DFT results

| Crystal | System | Functional | Remark | Result |
|---|---|---|---|---|
| OH-terminated amorphous HfO<sub>2</sub> (6.7 OH nm⁻²) | reaction O-H* + Si(nPr)(OMe)3 → O-Si(nPr)(OMe)2* + MeOH (Si(nPr)(OMe)3 = trimethoxy(propyl)silane), surface cell area 1.19 nm², p = 10 Pa | transition-state theory on rev-vdW-DF2//r2SCAN+rVV10 | this method missed its lab check on sticking probabilities; one patch of a glass that a learned potential made; other bonds change too | log10 of the net rate per site in s⁻¹, ignoring competing reactions (150 °C) 1.6; log10 of the net rate per site in s⁻¹, ignoring competing reactions (250 °C) 0.2; log10 of the net rate per site in s⁻¹, ignoring competing reactions (350 °C) -0.8; log10 of the net rate per site in s⁻¹, ignoring competing reactions (450 °C) -1.4 |
| amorphous Si3N4 with 4.3 NH2 and 4.3 NH per nm² | reaction MeSO3H → O3SMe* + H* (by O-H scission, opening one of the surface's Si-N bonds; MeSO3H = methanesulfonic acid), 1.16 nm² cell, gas at 10 Pa | transition-state theory on rev-vdW-DF2//r2SCAN+rVV10 | this method missed its lab check on sticking probabilities; a higher saddle may lie on the way; its edge-sharing tetrahedra may be unusually reactive; one patch of a glass that a learned potential made; the product can fall back, so it assumes a further step that takes 1 s; the slab has a lower form; with estimated vibrations | log10 of the net rate per site in s⁻¹, ignoring competing reactions (150 °C) -0.5; log10 of the net rate per site in s⁻¹, ignoring competing reactions (250 °C) -3.0; log10 of the net rate per site in s⁻¹, ignoring competing reactions (350 °C) -4.7; log10 of the net rate per site in s⁻¹, ignoring competing reactions (450 °C) -6.0 |
| OH-terminated amorphous SiO<sub>2</sub> (4.1 OH nm⁻²) | reaction O-H* + Hf(NMe2)4 → O-Hf(NMe2)3* + HNMe2 (Hf(NMe2)4 = tetrakis(dimethylamido)hafnium) at a full inhibitor layer of 2,2,6,6-tetramethyl-3,5-heptanedione (enol) (bound by Hthd + OH* → C11H19O2* + H2O; 1.4 per nm²), less one molecule per cell,, surface cell area 1.45 nm², p = 10 Pa | transition-state theory on r2SCAN+rVV10 | not checked against measurements; from a constrained structure, not a true saddle; one patch of a glass that a learned potential made; other bonds change too; the slab has a lower form; with estimated vibrations | log10 of the net rate per site in s⁻¹, ignoring competing reactions (150 °C) 4.1; log10 of the net rate per site in s⁻¹, ignoring competing reactions (250 °C) 3.7; log10 of the net rate per site in s⁻¹, ignoring competing reactions (350 °C) 2.4 |
| bare W(110) | reaction Hf(MeCp)2Me(OMe) → C14H19HfO* + H* (by C-H scission; Hf(MeCp)2Me(OMe) = methoxo(methyl)bis(methylcyclopentadienyl)hafnium) at a full inhibitor layer of ethanol (bound by EtOH → C2H5O* + ½ H2; 6.7 per nm²), 1.48 nm² cell, gas at 10 Pa | transition-state theory on r2SCAN+rVV10 | not checked against measurements; a product has no bond to the surface, and might desorb; an unconfirmed saddle; assumes that the H is carried off; its electronic state is in doubt; the inhibitors move aside, over an unknown barrier; with estimated vibrations | log10 of the net rate per site in s⁻¹, ignoring competing reactions (150 °C) -26.2; log10 of the net rate per site in s⁻¹, ignoring competing reactions (250 °C) -22.1; log10 of the net rate per site in s⁻¹, ignoring competing reactions (350 °C) -19.2 |
| OH-terminated amorphous Al<sub>2</sub>O<sub>3</sub> (7.2 OH nm⁻²) | reaction O-H* + MoO2Cl2 → O-MoO2Cl* + HCl at a full inhibitor layer of pyrrole (bound by pyrrole + OH* → C4H4N* + H2O; 2.7 per nm²), surface cell area 1.11 nm², p = 10 Pa | transition-state theory on rev-vdW-DF2//r2SCAN+rVV10 | not checked against measurements; one patch of a glass that a learned potential made; the slab has a lower form; with estimated vibrations | log10 of the net rate per site in s⁻¹, ignoring competing reactions (250 °C) -2.4; log10 of the net rate per site in s⁻¹, ignoring competing reactions (400 °C) -2.0; log10 of the net rate per site in s⁻¹, ignoring competing reactions (550 °C) -1.7 |
| bare Ru(0001) slab | reaction Hf(NEtMe)4 → C12H31HfN4* + H* (by C-H scission; Hf(NEtMe)4 = tetrakis(ethylmethylamido)hafnium) at a full inhibitor layer of acetic acid (bound by AcOH → C2H3O2* + ½ H2; 7.6 per nm²), less one molecule per cell,, surface cell area 1.57 nm², p = 10 Pa | transition-state theory on optB88-vdW//r2SCAN+rVV10 | not checked against measurements; assumes that the H is carried off; with estimated vibrations | log10 of the net rate per site in s⁻¹, ignoring competing reactions (150 °C) -10.0; log10 of the net rate per site in s⁻¹, ignoring competing reactions (250 °C) -9.4; log10 of the net rate per site in s⁻¹, ignoring competing reactions (350 °C) -9.0 |
| bare Mo(110) slab | reaction Ru(tmm)(CO)3 → Ru(tmm)(CO)2* + CO* (Ru(tmm)(CO)3 = tricarbonyl(trimethylenemethane)ruthenium) at a full inhibitor layer of (dimethylamino)trimethylsilane (bound by SiMe3(NMe2) → SiC5H14N* + ½ H2; 2.0 per nm²), less one molecule per cell,, surface cell area 1.54 nm², p = 10 Pa | transition-state theory on r2SCAN+rVV10 | not checked against measurements; from a constrained structure, not a true saddle; the product can fall back, so it assumes a further step that takes 1 s; with estimated vibrations | log10 of the net rate per site in s⁻¹, ignoring competing reactions (150 °C) -6.4; log10 of the net rate per site in s⁻¹, ignoring competing reactions (250 °C) -5.1; log10 of the net rate per site in s⁻¹, ignoring competing reactions (350 °C) -4.2 |
| OH-terminated amorphous TiO<sub>2</sub> (4.1 OH nm⁻²) | reaction O-H* + HfCl4 → O-HfCl3* + HCl at a full inhibitor layer of ethanol (bound by EtOH + OH* → C2H5O* + H2O; 4.1 per nm²), less one molecule per cell,, surface cell area 1.46 nm², p = 10 Pa | transition-state theory on rev-vdW-DF2//r2SCAN+rVV10 | not checked against measurements; from a constrained structure, not a true saddle; one patch of a glass that a learned potential made; the products lie above the transition state; with estimated vibrations | log10 of the net rate per site in s⁻¹, ignoring competing reactions (150 °C) 1.0; log10 of the net rate per site in s⁻¹, ignoring competing reactions (250 °C) 3.6; log10 of the net rate per site in s⁻¹, ignoring competing reactions (350 °C) 4.1 |
| bare C54 TiSi<sub>2</sub>(001) surface | reaction MoCl5 → MoCl4* + Cl* at a full inhibitor layer of butylphosphonic acid (bound by BuPO3H2 → PC4H10O3* + H*; 3.8 per nm²), less one molecule per cell,, surface cell area 1.57 nm², p = 10 Pa | transition-state theory on rev-vdW-DF2//r2SCAN+rVV10 | not checked against measurements; an unconfirmed saddle; other bonds change too; the adsorbed precursor is ionized, so this holds only at about one per cell; the slab has a lower form; with estimated vibrations | log10 of the net rate per site in s⁻¹, ignoring competing reactions (250 °C) 4.1; log10 of the net rate per site in s⁻¹, ignoring competing reactions (400 °C) 4.1; log10 of the net rate per site in s⁻¹, ignoring competing reactions (550 °C) 4.0 |
| Si(110) at 1 ML H coverage (one H on every top-layer Si) | reaction GeH4 → GeH3* + H* (opening one of the surface's Si-Si bonds), surface cell area 1.25 nm², p = 10 Pa | transition-state theory on r2SCAN+rVV10 | this method missed its lab check on sticking probabilities; the product can fall back, so it assumes a further step that takes 1 s; with estimated vibrations | log10 of the net rate per site in s⁻¹, ignoring competing reactions (150 °C) -26.1; log10 of the net rate per site in s⁻¹, ignoring competing reactions (250 °C) -20.8; log10 of the net rate per site in s⁻¹, ignoring competing reactions (350 °C) -18.3; log10 of the net rate per site in s⁻¹, ignoring competing reactions (450 °C) -17.3 |
| Si<sub>0.5</sub>Ge<sub>0.5</sub>(100)-(2×1) slab with one H adsorbed on each atom of the surface dimers | reaction Si-H* + BCl3 → Si-Cl* + BHCl2, surface cell area 1.22 nm², p = 10 Pa | transition-state theory on HSE06-D3(BJ)//r2SCAN+rVV10 | r2SCAN+rVV10 missed its lab check on sticking probabilities; one random arrangement of the alloy; with estimated vibrations | log10 of the net rate per site in s⁻¹, ignoring competing reactions (150 °C) -2.5; log10 of the net rate per site in s⁻¹, ignoring competing reactions (250 °C) -2.0; log10 of the net rate per site in s⁻¹, ignoring competing reactions (350 °C) -1.6; log10 of the net rate per site in s⁻¹, ignoring competing reactions (450 °C) -1.3 |
| amorphous Si<sub>2</sub>N<sub>2</sub>O functionalized with NH<sub>2</sub> at 1.7/nm², OH at 3.4/nm² and NH at 3.4/nm² | reaction GeH4 → GeH3* + H* (with the H going to the surface's N or O, opening one of the surface's Si-N bonds), surface cell area 1.18 nm², p = 10 Pa | transition-state theory on rev-vdW-DF2//r2SCAN+rVV10 | this method missed its lab check on sticking probabilities; an unconfirmed saddle; its edge-sharing tetrahedra may be unusually reactive; one patch of a glass that a learned potential made; the product can fall back, so it assumes a further step that takes 1 s; the slab has a lower form; with estimated vibrations | log10 of the net rate per site in s⁻¹, ignoring competing reactions (150 °C) -15.9; log10 of the net rate per site in s⁻¹, ignoring competing reactions (250 °C) -12.7; log10 of the net rate per site in s⁻¹, ignoring competing reactions (350 °C) -11.5; log10 of the net rate per site in s⁻¹, ignoring competing reactions (450 °C) -11.6 |
| bare Cu(111) | reaction Ru(tmm)(CO)3 → Ru(tmm)(CO)2* + CO* (Ru(tmm)(CO)3 = tricarbonyl(trimethylenemethane)ruthenium) at a full inhibitor layer of 1,3-dimethylimidazol-2-ylidene (bound by IMe → C5H7N2* + ½ H2; 3.4 per nm²), less one molecule per cell,, 1.48 nm² cell, gas at 10 Pa | transition-state theory on optB88-vdW//r2SCAN+rVV10 | not checked against measurements; the inhibitors move aside, over an unknown barrier; the product can fall back, so it assumes a further step that takes 1 s; with estimated vibrations | log10 of the net rate per site in s⁻¹, ignoring competing reactions (150 °C) -15.3; log10 of the net rate per site in s⁻¹, ignoring competing reactions (250 °C) -14.9; log10 of the net rate per site in s⁻¹, ignoring competing reactions (350 °C) -14.6 |
| hydroxylated monoclinic ZrO2(-111), with 4.5 bridging OH per nm² | reaction O-H* + Hf(NMe2)4 → O-Hf(NMe2)3* + HNMe2 (Hf(NMe2)4 = tetrakis(dimethylamido)hafnium) at a full inhibitor layer of bis(dimethylamino)dimethylsilane (bound by SiMe2(NMe2)2 + H* → SiC4H12N* + C2H7N; 2.3 per nm²), less one molecule per cell,, 1.33 nm² cell, gas at 10 Pa | transition-state theory on optB88-vdW//r2SCAN+rVV10 | not checked against measurements; with estimated vibrations | log10 of the net rate per site in s⁻¹, ignoring competing reactions (150 °C) 4.1; log10 of the net rate per site in s⁻¹, ignoring competing reactions (250 °C) 4.1; log10 of the net rate per site in s⁻¹, ignoring competing reactions (350 °C) 3.1 |